An ordered monolayer of the carboxylic acid C12H22O2 (R-COOH → RCOO* + ½ H2, R = undec-10-enyl) on bare Au(111) (3.92 molecules per nm², 2 per cell) was studied in rev-vdW-DF2 (remark: this kind of calculation missed its lab check; such tilts were far too large; without the herringbone reconstruction), where its mean polar angle of the tail axes w.r.t. the surface normal equals 45.5 °.